- CaF2-type NiSi2, -2.25% biaxial strain in the (110) plane, other dimensions held: r²SCAN mean NN distance 2.287 Å, shortest Ni–neighbor distance in the first coordination shell 2.287 Å, longest Ni bond length in the first coordination shell 2.306 Å
- monoclinic ordered Ga0.6Al0.4As0.6P0.4 (Cm), +0.75% shear strain between [001] and [010]: HSE06 mean NN distance 2.396 Å, shortest Ga–neighbor distance in the first coordination shell 2.370 Å, longest Ga bond length in the first coordination shell 2.461 Å
- rhombohedral Ba2BiNbO6 (R-3), +2% biaxial strain in the (0001) plane, other dimensions held: r²SCAN mean NN distance 2.207 Å, shortest O–neighbor distance in the first coordination shell 2.015 Å, longest O bond length in the first coordination shell 2.015 Å
- YLuV2Se8 (I-4), +1.5% biaxial strain in the (001) plane, other dimensions held: r²SCAN mean NN distance 2.415 Å, shortest V–neighbor distance in the first coordination shell 2.304 Å, longest V bond length in the first coordination shell 2.309 Å
- SnMoGe2 (Pmc21), on the lattice of SnPbGe2: r²SCAN mean NN distance 2.641 Å, mean bond length between the Mo site and its 4 nearest neighbours 2.599 Å
- MgCd2ZnSe4 (R3m), on the lattice of MgCd2ZnS4: HSE06 mean NN distance 2.454 Å, mean bond length between the Se site and its 4 nearest neighbours 2.479 Å
- tetragonal ordered Mg0.25Cd0.75Se (P-42m), on the lattice of MnCd3Se4: PBEsol mean NN distance 2.574 Å, mean bond length between the Mg site and its 4 nearest neighbours 2.551 Å
- hexagonal WHf3Se8 (P-6m2), on the lattice of WHf3S8: r²SCAN+rVV10 mean NN distance 2.598 Å, mean bond length between the Se site and its 3 nearest neighbours 2.599 Å
- CdHgZn2Se4 (P3m1), +2.25% shear strain between [11-20] and [1-100]: HSE06 mean NN distance 2.537 Å, shortest Cd–neighbor distance in the first coordination shell 2.617 Å, longest Cd bond length in the first coordination shell 2.646 Å
- GaS (R-3m), -3% uniaxial strain along [11-20], other dimensions held: r²SCAN+D3(BJ) mean NN distance 2.307 Å, shortest S–neighbor distance in the first coordination shell 2.307 Å, longest S bond length in the first coordination shell 2.323 Å
- monoclinic Ba2O5I (C2), on the lattice of Sr2O5I: r²SCAN (remark: doubtful: two programs disagree under PBEsol) mean NN distance 2.027 Å
- rhombohedral Ca2AuP (R3m), on the lattice of Ba2AuP: r²SCAN mean NN distance 3.024 Å
- orthorhombic In3Al2NAs4 (Imm2), on the lattice of In3Al2NP4: r²SCAN mean NN distance 2.247 Å, mean bond length between the As site and its 4 nearest neighbours 2.492 Å
- hexagonal Li5Pd (P-62m), on the lattice of Mg5Pd: r²SCAN mean NN distance 2.856 Å, mean bond length between the Li site and its 12 nearest neighbours 3.035 Å
- hexagonal ScCuSi (P6_3/mmc), +1.6% biaxial strain in the (0001) plane, other dimensions held: r²SCAN mean NN distance 2.548 Å, shortest Sc–neighbor distance in the first coordination shell 2.908 Å, longest Sc bond length in the first coordination shell 2.908 Å
- monoclinic Cs2HOCl (P2_1/m), on the lattice of Rb2HOCl: r²SCAN mean NN distance 2.115 Å, avg. 1NN shell distance (Cs site) 3.007 Å
- tetragonal TaN (I4_1md), +2.4% biaxial strain in the (001) plane, other dimensions held: r²SCAN mean NN distance 2.264 Å, shortest Ta–neighbor distance in the first coordination shell 2.264 Å, longest Ta bond length in the first coordination shell 2.281 Å
- rhombohedral Pb4SnS5 (R-3m), on the lattice of Pb4SnSe5: HSE06 mean NN distance 3.065 Å, mean bond length between the S site and its 6 nearest neighbours 3.071 Å
- tetragonal NaBaZr2O6 (P4/mmm), on the lattice of NaBaNb2O6: r²SCAN mean NN distance 2.179 Å, mean bond length between the Zr site and its 6 nearest neighbours 2.015 Å
- CsYSnCl6 (P312), -2.25% biaxial strain in the (0001) plane, other dimensions held: r²SCAN mean NN distance 2.745 Å, shortest Cl–neighbor distance in the first coordination shell 2.637 Å, longest Cl bond length in the first coordination shell 2.816 Å
- trigonal AgNi2InSb (P3m1), on the lattice of CoNi2InSb: r²SCAN mean NN distance 2.512 Å, mean bond length between the Ag site and its 11 nearest neighbours 2.760 Å
- tetragonal CuTl2PS2 (I-4m2), on the lattice of CuIn2PS2: r²SCAN mean NN distance 2.413 Å, mean bond length between the Tl site and its 4 nearest neighbours 2.548 Å
- K3NbO4 (Imm2), on the lattice of Tl3NbO4: r²SCAN mean NN distance 2.090 Å, avg. 1NN shell distance (K site) 2.651 Å
- Cu2ZnSiS4 (Pc), +2.4% biaxial strain in the (100) plane, other dimensions held: r²SCAN mean NN distance 2.227 Å, shortest Cu–neighbor distance in the first coordination shell 2.315 Å, longest Cu bond length in the first coordination shell 2.391 Å